Computed values

Within ωB97X-D3(BJ), the product complex of the gas-phase abstraction Rh(Me-amd)(CO)2 + O → Rh(CH3NC(CH2)NCH3)(CO)2 + OH (triplet; Me-amd: N,N'-dimethylacetamidinate) is found to have an entropy at 298 K and 1 bar relative to the separated reactants of -119.6 J/(mol K), a Rh-O distance (additional bond between the two reactants) of 2.14 Å, a Rh-O Mayer bond order (additional bond between the two reactants) of 0.84, a total Hirshfeld charge on the first reactant's atoms of 0.45 e and a net spin population on the first reactant's atoms of 1.73.
The reaction SiMe3(NHSiMe3) → SiMe3* + NHSiMe3* (dissociative adsorption) on bare silicon (100) surface with p(2×2) buckled dimers (simulation box cross-sectional area: 1.18 nm2) was studied in RPBE//r²SCAN+rVV10 (remark: r2SCAN+rVV10 missed its lab check on barriers), where its activation barrier (from the adsorbed state) equals 0.26 eV, its transition-state energy (relative to the separated reactants) equals 0.97 eV, its reverse barrier equals 1.98 eV and its overall barrier (largest rise from any state to a later one) equals 0.97 eV.
Within r²SCAN on r²SCAN+rVV10 geometries, a C atom (in C2H5S; bonded to 3 H and C) of reacted EtSH (split into C2H5S (on Si) and H (on C)) on bare (112̄0) face of 4H-SiC (surface coverage 0.93 nm⁻²) (remark: other products may be lower) is found to have a Bader charge of C (ground state) of 0.14 e, a Bader charge of C (with the core hole, counting its charge) of -1.10 e and an adsorbate's gain of Bader electrons with the core hole (which overstates the charge transfer) of 0.17.
Within LAK on r²SCAN geometries, an O atom (bonded to 4 Zn; 2.64 Å from the defect) at interstitial H (charge -1; as H on metal; nearest metals Zn at 1.7 Å, Zn at 1.8 Å, Zn at 1.9 Å, Ga at 3.5 Å and In at 3.5 Å) in amorphous InGaZnO_x (In/Ga/Zn molar ratio 2/1/3) (remark: such values missed their lab check; a learned potential made the glass; usually not the lowest form at this charge; includes a lasting rearrangement of the glass) is found to have a quadrupole coupling C_Q of ¹⁷O of 2.04 MHz.
Within harmonic transition-state theory on RPBE//rev-vdW-DF2, the reaction AlCl3* → AlCl2* + Cl* on Al/Sc-terminated Al3Sc(111) precovered with 2.5 (MeCp) per nm² (2.03 nm² cell) (remark: the saddle has no imaginary mode on a rigid slab; the surface itself rearranges; the layer rearranges into a higher form than its reference, and a lower one may exist; may include a further rebuilding of the surface; may be too fast, as any rise to the separated fragments isn't counted) is found to have a log10 of the reaction probability per collision from the gas (300 °C, if the layer doesn't block it) of -6.9.
The band of the skeletal bend at C bonded to three C and N (mixed with the rock of CH3 bonded to C; the 2nd highest in wavenumber of 3 such; one mode per cell) at the reacting site before the step O-SiH2(NHtBu)* + H2O → O-SiH2(OH)* + tBuNH2 (earlier: SiH2(NHtBu)2 binds at O-H and loses NHtBu as tBuNH2) on amorphous InGaZnO4 with 6.9 OH per nm² (1.2 nm² cell) was studied in r²SCAN+rVV10 (remark: such values missed their lab check in r2SCAN+rVV10; one small patch, and a learned potential made the glass), where its harmonic wavenumber equals 402 cm-1 and its harmonic wavenumber with D in place of H equals 341 cm-1.
An O atom (bonded to 1 In and 2 Ga at 1.83 to 2.13 Å) in amorphous In-Ga-Zn oxide (In:Ga:Zn = 3:2:1) (defect-free, quenched sample 6) was studied in HSE06 on r²SCAN geometries (remark: such values missed their lab check; a learned potential made the glass), where its quadrupole coupling C_Q of ¹⁷O equals 5.94 MHz.
the gas-phase silylation Ru(acac)2(CO)2 + SiH2Cl2 → Ru(SiHCl2)(acac)(CO)2 + Hacac (Hacac: acetylacetone (enol), acac: acetylacetonate) was studied in ωB97X-D3(BJ), where its reaction entropy at 298 K and 1 bar equals 23.6 J/(mol K) and its zero-point contribution to the reaction enthalpy equals 5.7 kJ/mol.
One impact of a neutral 25 eV Ne atom on free-standing SLG (incident along the normal, aimed at a point 0.1 Å from the highest C atom, on a line that passes 0.10 Å from C at the top and 1.36 Å from C at the top, slab at 0 K, depths below the host's highest atom, negative above it) was studied in r²SCAN molecular dynamics (remark: one trajectory, not a mean), where its depth of the projectile (at 51.8 fs) equals -1.88 Å.
Within DFT-r2SCAN, a Ga atom (bonded to 4 O; 3.81 Å from the defect) at interstitial H (charge -1; as a hydroxyl; nearest metals Ga at 2.4 Å, Zn at 2.5 Å, Ga at 2.7 Å, Zn at 2.8 Å and Ga at 2.9 Å) in amorphous GaZnO_x (Ga/Zn = 2/1) (remark: not checked against measurements; a learned potential made the glass; metals trap two of the electrons; includes a lasting rearrangement of the glass; without the cell's charged background, about 0.2 eV higher per unit of positive charge; with the core hole its sign may differ) is found to have an initial-state Ga 1s binding-energy shift (relative to its element's mean in the defect-free film) of -0.73 eV and an initial-state Ga 1s binding-energy shift (relative to the same atom without the defect) of -0.07 eV.
Within optB88-vdW//rev-vdW-DF2, adsorbed SiH₃CH₃ on silicon-terminated MoSi₂(101̄1) (hexagonal polymorph) (remark: the same calculation in rev-vdW-DF2 missed its lab check) is found to have an adsorption energy (negative if bound) of -0.40 eV and a formation energy (against CH4(g), SiH4(g) and H2(g)) of -0.15 eV.
Within LAK on r²SCAN geometries, a Zn atom (bonded to 4 O; 2.51 Å from the defect) at interstitial H (charge +1; as a hydroxyl; nearest metals Zn at 2.5 Å, Zn at 2.5 Å, Zn at 2.5 Å, Zn at 2.6 Å and Zn at 2.8 Å) in amorphous InGaZnO_x (In/Ga/Zn molar ratio 5/1/6) (remark: such values missed their lab check; a learned potential made the glass; includes a lasting rearrangement of the glass) is found to have a quadrupole coupling C_Q of ⁶⁷Zn of 18.8 MHz.
H₂O on acac-precovered Rh(211) (1.7 acac/nm²) (1.78 nm² cell, acac: acetylacetonate) was studied in optB88-vdW//rev-vdW-DF2 (remark: the same calculation in rev-vdW-DF2 missed its lab check on clean surfaces; the clean surface's cell may differ in width), where its change in adsorption energy from the clean surface (positive if weaker) equals -0.23 eV.
Within DFT-r2SCAN, S on a Co site at the Σ5 (310)[001] symmetric tilt grain boundary of CaF2-type CoSi₂ (Co substitutional site, 1.3 Å off the boundary plane, 1 solute/0.89 nm²) (remark: not checked against measurements; a lower, rearranged form isn't counted) is found to have a segregation energy from a substitutional site in bulk CoSi2 (negative if bound) of -0.23 eV.
An In atom (bonded to 5 O; to 6 O without the defect; 2.47 Å from the defect) at an O vacancy with one H 2.8 Å away (charge -1; as H on metal; the missing O was bonded to 2 In and 1 Zn; the metals nearest to the vacant site are In at 1.8 Å, Zn at 1.9 Å, In at 2.5 Å, Zn at 2.7 Å and In at 3.6 Å) in amorphous InZnO_x (In/Zn = 5/1) was studied in LAK on r²SCAN geometries (remark: such values missed their lab check, which had only other elements; a learned potential made the glass; it may ionize in a larger cell; metals trap two of the electrons, and in HSE06 such forms are almost never as stable as charge +1), where its quadrupole coupling C_Q of ¹¹⁵In equals -280 MHz.
Within HSE06 ΔSCF on r²SCAN+rVV10 geometries, a C atom (in CHCoO2; bonded to H, 2 O and Co) of the adsorbed product of the step O-Co(C5H5)* + HCOOH → O-Co(O2CH)* + CpH (earlier: CoCp2 binds at O-H and loses Cp as CpH) on α-cristobalite SiO2(101) with 4.9 single silanols per nm² (coverage 0.61 per nm²) (remark: not checked against measurements; the product may have lower forms; less sure, as electrons probably drifted into a level that the hole pulls down) is found to have a core-level C 1s binding-energy shift (relative to C bonded to H and 2 O in gaseous HCOOH) of -1.02 eV.
The band of the antisymmetric Ru-C stretch of C bonded to O and Ru (mixed with the skeletal bend at C bonded to three C and Ru; one mode per cell) at the reacting site after the step Ru(dmbd)(CO)3 → Ru(dmbd)(CO)2* + CO (dmbd = 2,3-dimethylbutadiene) on (0001) face of beta-Si₃N₄ carrying 6.0 NH₂ sites and 6.0 NH sites per nm² (computational cell 1.5 nm² in area) was studied in r²SCAN+rVV10 (remark: not checked against measurements; the product may have lower forms; less sure, as it couples to atoms that were held), where its infrared intensity (per cell, field normal to the surface) equals 0.4 km/mol.
Within RPBE at r²SCAN's lattice, S on As's site next to a vacancy of Ga in CuAu-I ordered InGaAs2 [P-4m2] (In and Ga in alternate (001) planes (the real alloy is mostly random), charge -2, Cs symmetry) is found to have a bond length S-Ga (at the defect, 64-site cell, one k-point) of 2.376 Å.
Within rev-vdW-DF2//r²SCAN+rVV10, the ligand transfer F* + TiCl4 → Cl* + TiFCl3, which hands Cl to a top Hf atom (originally bonded to 5 F and 3 O; already with 2 Cl in place of as many F; already 2.8 Å from its original site) on fluorinated (1̄11) facet of m-HfO₂ carrying 18.3 F per square nanometre (periodic surface cell, 1.31 nm² in area) (remark: not checked against measurements; the starting surface has a lower form; the surface is metastable, as it has a lower form) is found to have an energy of the most strongly bound state found (relative to the separated reactants) of -1.25 eV and a reaction energy (from the most strongly bound state found to the separated products) of 1.52 eV.
Within DD-r²SCAN + one-dimensional multiphonon theory with HSE06 coupling, the H–Cu complex (Hᵢ–Cu_Ga) in zincblende gallium arsenide (total magnetization (μB): 1 for q = 0, 0 for q = -1) (remark: from an extrapolated curve; such values missed their lab check badly, and real capture can be far faster) is found to have a direct multiphonon capture cross-section at 300 K (hole capture at charge -1) of 6.8e-15 cm².
Within HISS, interstitial-type O defect near the boundary of non-crystalline SiO₂ on non-crystalline InGaZnO₄ (3.7 Å inside a-InGaZnO₄ from interface 1, coordinated by 1 O (q = +2) or by 2 Ga and 1 In (q = -2)) (remark: one site in one model; a metastable level in HSE06; the glass itself may hold the carrier; the defect moves or rebonds away from this site; its depth differs with its charge; the same calculation in HSE06 missed its lab check) is found to have a transition level above valence band of amorphous InGaZnO4 (0/-1) of 2.83 eV.
A surface Zr atom (bonded to 6 O, and to N of the adsorbate; 1.5 Å below the adsorbate-free surface's top heavy atom) beside the adsorbed product of the step O-Zr(C5H5)(NMe2)2* + O3 → O-Zr(C5H5)(NMe2)(NMeCH2-OOOH)* (earlier: ZrCp(NMe2)3 binds at O-H and loses NMe2 as HNMe2) on hydroxylated monoclinic ZrO2(-111), with 4.5 bridging OH per nm² (coverage 0.75 per nm²) was studied in HSE06 ΔSCF on r²SCAN+rVV10 geometries (remark: its lab check passed, but had no case like this; the product may have lower forms; less sure for a transition metal in a compound), where its core-level Zr 3d5/2 binding-energy shift (relative to the substrate's own line) equals -0.24 eV.
gaseous Mo(CH3C(O)O)Cl4 was studied in ωB97M-V//ωB97X-V, where its ground-state spin multiplicity equals 2.
the dissociation of adsorbed Ta(CH₃O)₄(NH₂) to adsorbed Ta(CH₃O)₄ and NH₂ on N-terminated ε-TaN(101̄1) was studied in rev-vdW-DF2 (remark: this method puts whole depositions too far uphill; a bond is so stretched that an adsorbate may be little more than its pieces), where its reaction energy (each species adsorbed separately) equals -1.30 eV.
the tetragonal (P42/nmc) phase of HfO₂ doped with Mg on 6.25% of cation sites, with 3.12% of the O sites vacant for charge compensation (polar-phase (111) in-plane lattice, ε∥ = 0%, this phase in its lowest-energy epitaxial orientation, single quasirandom Hf₃₀Mg₂O₆₂ supercell) was studied in HSE06 on r²SCAN+rVV10 geometries (remark: not checked against measurements; the tetragonal cell is distorted, and is tetragonal only on average), where its highest filled level relative to the polar Pca21 film's (aligned at the anions) equals -0.10 eV and its lowest empty level relative to the polar Pca21 film's (aligned at the anions) equals 0.47 eV.
Within DFT-r2SCAN, aluminum arsenide [F4̄3m] (under uniaxial tension along [221], all other stress components relaxed) is found to have a transverse strain (along [1-10], at 1% tensile strain) of -0.1 %, a transverse strain (along [1-10], at 2.5% tensile strain) of -0.2 %, a transverse strain (along [1-10], at 5% tensile strain) of -0.3 %, a transverse strain (along [1-10], at 7.5% tensile strain) of -0.4 %, a transverse strain (along [1-10], at 10% tensile strain) of -0.4 % and a transverse strain (along [1-10], at 12.5% tensile strain) of -0.4 %.
Within G0W0@ωB97X-D3(BJ)//ωB97X-D3(BJ), gaseous ZrCl4(PMe3) (name: tetrachloro(trimethylphosphine)zirconium) (remark: not checked against measurements) is found to have a binding energy of occupied level 19 (counted from the highest, with levels of like energy grouped) of 38.2 eV.
Within PBE0-D3(BJ)//ωB97X-D3(BJ), gaseous TeH(NiPr2) (name: (diisopropylamido)hydridotellurium) (remark: not checked against measurements) is found to have a vertical ionization energy of 7.87 eV, an adiabatic electron affinity (the anion is in loosely held pieces) of 0.84 eV and an anion vertical detachment energy (the anion is in loosely held pieces) of 2.28 eV.
Within DFT-HSE06, interstitial-type O defect near the boundary of non-crystalline HfO₂ on non-crystalline InGa₃Zn₂O₈ (3.1 Å deep in a-HfO₂ from interface 1, 1 Hf + 2 O bonded in charge state +2, 4 Hf bonded in charge state -2, EF = VBM of amorphous InGa₃Zn₂O₈, O₂-molecule chemical potential) (remark: one site in one model; includes a wider rearrangement of the stack; not converged with the cell's size; its depth differs with its charge; not checked against measurements) is found to have a formation energy (charge -1) of 3.10 eV.
The removal of one surface atom as GeH4(g) on initially bare Si0.5Ge0.5(100), with buckled dimers (p(2×2)), after adsorbing 13.1 H per nm² (1.23 nm² cell) was studied in rev-vdW-DF2//r²SCAN+rVV10 (remark: not checked against measurements; a rebuilt layer, which a real surface needn't reach; an upper bound; one random arrangement of the alloy), where its removal energy (at the easiest site found, with any ligands taken from the surface) equals 0.71 eV.
Within transition-state theory with Eckart tunneling on ωB97M-V//ωB97X-D3(BJ), the gas-phase ligand exchange Rh(acac)(cod) + SiH₂I₂ → Rh(cod)I + SiH₂IOC(CH₃)(CHC(CH₃)(O)) (acac: acetylacetonate, cod: 1,5-cyclooctadiene) (remark: not checked against measurements) is found to have a log10 of the rate constant in cm³ molecule⁻¹ s⁻¹ (100 °C, high-pressure limit) of -22.3, a log10 of the rate constant in cm³ molecule⁻¹ s⁻¹ (200 °C, high-pressure limit) of -21.2, a log10 of the rate constant in cm³ molecule⁻¹ s⁻¹ (300 °C, high-pressure limit) of -20.4 and a log10 of the rate constant in cm³ molecule⁻¹ s⁻¹ (400 °C, high-pressure limit) of -19.9.
Within PBEsol ΔSCF on HSE06 geometries, an Al atom (bonded to 5 O at 1.75 to 1.91 Å; 2.3 Å from the defect's centre; 5.3 Å into the amorphous Al2O3 from the interface) at interstitial H (charge +1; 3.6 Å into the amorphous Al2O3 from the interface) in a stack of amorphous In₃GaZn₂O₈ capped with amorphous Al₂O₃ (remark: atoms' shifts narrowly missed their lab check; one small model of the interface; includes a wider rearrangement of the stack; the frozen core made Al's shifts 12% off in test molecules) is found to have a core-level Al 2p binding-energy shift (relative to the mean line inside the amorphous Al2O3 without the defect) of 0.09 eV, an initial-state part of the Al 2p shift (relative to the mean line inside the amorphous Al2O3 without the defect) of 0.02 eV and a final-state (screening) part of the Al 2p shift (relative to the mean line inside the amorphous Al2O3 without the defect) of 0.07 eV.